DFT results

formula	space group	system	theory	remark	result
Ni	Fm-3m	F migration by the interstitial mechanism, ferromagnetic	RPBE + harmonic transition-state theory	not checked against measurements; most of the impurity would be trapped at vacancies, so a measured diffusivity would be lower	log10 of the diffusivity in m²/s (100 °C) -12.4; log10 of the diffusivity in m²/s (400 °C) -9.7; log10 of the diffusivity in m²/s (800 °C) -8.4; activation energy of diffusion (Arrhenius slope at 400 °C) 0.45 eV; log10 of the diffusion prefactor D0 in m²/s (400 °C) -6.3
added fluorine atom in amorphous Ru50Ta50	-	average over simulation cells, without tunneling correction	r2SCAN + harmonic transition-state theory	not checked against measurements; a saddle's energy may be too low, if the glass itself settled; for H in metallic glasses such barriers are mostly above the measured ones; a learned potential made the glass; may be off by several orders of magnitude	log10 of the diffusivity in m²/s (25 °C) -36.6; log10 of the diffusivity in m²/s (100 °C) -30.5; log10 of the diffusivity in m²/s (400 °C) -19.9
titanium nitride	Fm-3m, no. 225	migration of the H interstitial, over-barrier hopping only	r2SCAN + harmonic transition-state theory	not checked against measurements	log10 of the diffusivity in m²/s (100 °C) -11.6; log10 of the diffusivity in m²/s (400 °C) -9.2; log10 of the diffusivity in m²/s (800 °C) -8.2; activation energy of diffusion (Arrhenius slope at 400 °C) 0.39 eV; log10 of the diffusion prefactor D0 in m²/s (400 °C) -6.3
copper dialuminide	I4/mcm, no. 140	migration of the B interstitial, along the slowest direction, in the (001) plane	r2SCAN + harmonic transition-state theory	not checked against measurements	log10 of the diffusivity in m²/s (100 °C) -30.1; log10 of the diffusivity in m²/s (400 °C) -19.5; log10 of the diffusivity in m²/s (800 °C) -14.6; activation energy of diffusion (Arrhenius slope at 400 °C) 1.76 eV; log10 of the diffusion prefactor D0 in m²/s (400 °C) -6.4
IrAl	Pm-3m	P migration by the interstitial mechanism	PBEsol + harmonic transition-state theory on rescaled r2SCAN geometries and vibrations	not checked against measurements; the real crystal is probably full of vacancies, unlike this ideal one; the small cell strains the interstitial, raising its energy; the small cell strains the saddle, raising its energy; most of the impurity would be trapped at vacancies, so a measured diffusivity would be lower	log10 of the diffusivity in m²/s (100 °C) -15.5; log10 of the diffusivity in m²/s (400 °C) -11.7; log10 of the diffusivity in m²/s (800 °C) -9.9; activation energy of diffusion (Arrhenius slope at 400 °C) 0.64 eV; log10 of the diffusion prefactor D0 in m²/s (400 °C) -6.9
hafnium	P63/mmc, no. 194	migration of the O interstitial, direction of slowest transport, nearly the same in all directions	r2SCAN+rVV10 + harmonic transition-state theory on rescaled r2SCAN geometries and vibrations	the same calculation in r2SCAN missed its lab check on diffusivities	log10 of the diffusivity in m²/s (100 °C) -37.4; log10 of the diffusivity in m²/s (400 °C) -23.5; log10 of the diffusivity in m²/s (800 °C) -17.0; activation energy of diffusion (Arrhenius slope at 400 °C) 2.31 eV; log10 of the diffusion prefactor D0 in m²/s (400 °C) -6.2
cobalt aluminide	Pm-3m, no. 221	migration of the Cl interstitial	PBEsol + harmonic transition-state theory on rescaled r2SCAN geometries and vibrations	not checked against measurements; run without spin, though r2SCAN would give the crystal moments; the small cell strains the interstitial, raising its energy; the small cell strains the saddle, raising its energy; most of the impurity would be trapped at vacancies, so a measured diffusivity would be lower	log10 of the diffusivity in m²/s (100 °C) -11.1; log10 of the diffusivity in m²/s (400 °C) -9.2; log10 of the diffusivity in m²/s (800 °C) -8.4; activation energy of diffusion (Arrhenius slope at 400 °C) 0.30 eV; log10 of the diffusion prefactor D0 in m²/s (400 °C) -7.0
titanium aluminide	P4/mmm, no. 123	migration of the B interstitial, along the [001] axis of maximum diffusivity	r2SCAN+rVV10 + harmonic transition-state theory on rescaled r2SCAN geometries and vibrations	not checked against measurements; run without spin, though r2SCAN would give the crystal moments	log10 of the diffusivity in m²/s (100 °C) -35.4; log10 of the diffusivity in m²/s (400 °C) -21.9; log10 of the diffusivity in m²/s (800 °C) -15.7; activation energy of diffusion (Arrhenius slope at 400 °C) 2.24 eV; log10 of the diffusion prefactor D0 in m²/s (400 °C) -5.1
Al3Sc	Pm-3m	Ar migration by the interstitial mechanism, at rest Ar takes a site of Al and pushes that atom out	PBEsol + harmonic transition-state theory on rescaled r2SCAN geometries and vibrations	not checked against measurements; the small cell strains the interstitial, raising its energy; most of the impurity would be trapped at vacancies, so a measured diffusivity would be lower	log10 of the diffusivity in m²/s (100 °C) -26.7; log10 of the diffusivity in m²/s (400 °C) -17.9; log10 of the diffusivity in m²/s (800 °C) -13.9; activation energy of diffusion (Arrhenius slope at 400 °C) 1.46 eV; log10 of the diffusion prefactor D0 in m²/s (400 °C) -7.0
added oxygen atom in amorphous Ta50Si20N30	-	average over simulation cells, without tunneling correction	RPBE + harmonic transition-state theory on rescaled r2SCAN geometries and vibrations	not checked against measurements; the glass itself settled at a site, which makes this unsure; for H in metallic glasses such barriers are mostly above the measured ones; a learned potential made the glass; may be off by several orders of magnitude	log10 of the diffusivity in m²/s (25 °C) -40.9; log10 of the diffusivity in m²/s (100 °C) -34.0; log10 of the diffusivity in m²/s (400 °C) -21.9
iridium	Fm-3m, no. 225	migration of the O interstitial	r2SCAN+rVV10 + harmonic transition-state theory on rescaled r2SCAN geometries and vibrations	the same calculation in r2SCAN missed its lab check on diffusivities; most of the impurity would be trapped at vacancies, so a measured diffusivity would be lower	log10 of the diffusivity in m²/s (100 °C) -40.3; log10 of the diffusivity in m²/s (400 °C) -25.1; log10 of the diffusivity in m²/s (800 °C) -18.0; activation energy of diffusion (Arrhenius slope at 400 °C) 2.54 eV; log10 of the diffusion prefactor D0 in m²/s (400 °C) -6.1
ditantalum nitride	P-31m, no. 162	migration of the O interstitial, along [001], the slowest diffusion direction	RPBE + harmonic transition-state theory on rescaled r2SCAN geometries and vibrations	not checked against measurements	log10 of the diffusivity in m²/s (100 °C) -30.7; log10 of the diffusivity in m²/s (400 °C) -19.8; log10 of the diffusivity in m²/s (800 °C) -14.8; activation energy of diffusion (Arrhenius slope at 400 °C) 1.80 eV; log10 of the diffusion prefactor D0 in m²/s (400 °C) -6.3
molybdenum	Im-3m, no. 229	migration of the H interstitial, over-barrier hopping only	r2SCAN + harmonic transition-state theory	this method missed its lab check on activation energies	log10 of the diffusivity in m²/s (100 °C) -8.9; log10 of the diffusivity in m²/s (400 °C) -7.9; log10 of the diffusivity in m²/s (800 °C) -7.5; activation energy of diffusion (Arrhenius slope at 400 °C) 0.17 eV; log10 of the diffusion prefactor D0 in m²/s (400 °C) -6.7
Co	Fm-3m	F migration by the interstitial mechanism, ferromagnetic	PBEsol + harmonic transition-state theory on rescaled RPBE geometries and vibrations	not checked against measurements; most of the impurity would be trapped at vacancies, so a measured diffusivity would be lower	log10 of the diffusivity in m²/s (100 °C) -14.9; log10 of the diffusivity in m²/s (400 °C) -11.2; log10 of the diffusivity in m²/s (800 °C) -9.5; activation energy of diffusion (Arrhenius slope at 400 °C) 0.61 eV; log10 of the diffusion prefactor D0 in m²/s (400 °C) -6.6
Ti2AlC	P63/mmc	B migration by the interstitial mechanism, in the slowest direction, along [001]	r2SCAN + harmonic transition-state theory	not checked against measurements	log10 of the diffusivity in m²/s (100 °C) -47.5; log10 of the diffusivity in m²/s (400 °C) -29.0; log10 of the diffusivity in m²/s (800 °C) -20.5; activation energy of diffusion (Arrhenius slope at 400 °C) 3.06 eV; log10 of the diffusion prefactor D0 in m²/s (400 °C) -6.1
HfC	Fm-3m	H migration by the interstitial mechanism, no tunneling	r2SCAN+rVV10 + harmonic transition-state theory on rescaled r2SCAN geometries and vibrations	not checked against measurements; most of the impurity would be trapped at vacancies, so a measured diffusivity would be lower	log10 of the diffusivity in m²/s (100 °C) -14.8; log10 of the diffusivity in m²/s (400 °C) -11.3; log10 of the diffusivity in m²/s (800 °C) -9.6; activation energy of diffusion (Arrhenius slope at 400 °C) 0.59 eV; log10 of the diffusion prefactor D0 in m²/s (400 °C) -6.9